We ran r2SCAN-D4//ωB97X-D3(BJ) on the gas-phase dissociation ScH(NHMe)2 → Sc(NHMe)2 + H (remark: not checked against measurements) and found that its bond dissociation energy at 0 K is 3.09 eV.

When the gas-phase dissociation Al(acac)3 → Al(acac)2 + acac (acac: acetylacetonato) is calculated with B2GP-PLYP-D3(BJ)//ωB97X-D3(BJ) (remark: not checked against measurements), the bond dissociation energy at 0 K is 4.71 eV.

We ran r2SCAN-D4//ωB97X-D3(BJ) on the dissociation of gaseous CF$_3$CN into CF$_3$ and CN (parent molecule: trifluoroacetonitrile) (remark: not checked against measurements) and found that its bond dissociation energy at 0 K is 4.62 eV.

We ran CCSD(T)//ωB97X-D3(BJ) on the gas-phase dissociation SbMe2(NHMe) → SbMe2 + NHMe (remark: not checked against measurements) and found that its bond dissociation energy at 0 K is 2.54 eV.

When the gas-phase dissociation ZrCpCl → ZrCl + Cp is calculated with CCSD(T)//ωB97X-D3(BJ) (remark: not checked against measurements; a ground state's spin is unsure), the bond dissociation energy at 0 K is 5.22 eV.

We ran r2SCAN-D4//ωB97X-D3(BJ) on the Ru + S dissociation channel of the isolated RuS molecule (remark: not checked against measurements; an atom's spin-orbit lowering may be too small) and found that its bond dissociation energy at 0 K is 4.37 eV.

We ran ωB97M-V//ωB97X-D3(BJ) on Cl atom loss from gaseous HfCl$_3$(NiPr$_2$) to form HfCl$_2$(NiPr$_2$) (remark: not checked against measurements) and found that its bond dissociation energy at 0 K is 5.42 eV.

When Cl atom loss from gaseous SiCl$_3$ to form SiCl$_2$ is calculated with CCSD(T)//ωB97X-D3(BJ) (remark: not checked against measurements), the bond dissociation energy at 0 K is 2.77 eV.

We ran B2GP-PLYP-D3(BJ)//ωB97X-D3(BJ) on the gas-phase dissociation HfCl(OMe)2 → Hf(OMe)2 + Cl (remark: not checked against measurements) and found that its bond dissociation energy at 0 K is 5.08 eV.

When the gas-phase dissociation MeCpH → C5H5 (SMILES [C]1=CC=CC1) + CH3 (parent molecule: 1-methylcyclopentadiene) is calculated with ωB97M-V//ωB97X-D3(BJ) (remark: not checked against measurements), the bond dissociation energy at 0 K is 4.63 eV.

We ran PBE0-D3(BJ)//ωB97X-D3(BJ) on the gas-phase dissociation InMe(O2CH) → InMe + O2CH (remark: not checked against measurements) and found that its bond dissociation energy at 0 K is 2.90 eV.

We ran B2GP-PLYP-D3(BJ)//ωB97X-D3(BJ) on Cl atom loss from gaseous NH$_2$Cl to form NH$_2$ (remark: not checked against measurements) and found that its bond dissociation energy at 0 K is 2.43 eV.

When the gas-phase dissociation CH2I → CHI + H is calculated with PBE0-D3(BJ)//ωB97X-D3(BJ) (remark: not checked against measurements; a ground state's spin is unsure), the bond dissociation energy at 0 K is 4.55 eV.

We ran B2GP-PLYP-D3(BJ)//ωB97X-D3(BJ) on the dissociation of gaseous Ta(SH)$_5$ into Ta(SH)$_4$ and SH (remark: not checked against measurements) and found that its bond dissociation energy at 0 K is 2.69 eV.

We ran ωB97M-V//ωB97X-D3(BJ) on Br atom loss from gaseous CHBr$_3$ to form CHBr$_2$ (remark: not checked against measurements) and found that its bond dissociation energy at 0 K is 2.49 eV.

When the gas-phase dissociation ZrCpBr → ZrBr + Cp is calculated with B2GP-PLYP-D3(BJ)//ωB97X-D3(BJ) (remark: not checked against measurements; a ground state's spin is unsure), the bond dissociation energy at 0 K is 5.22 eV.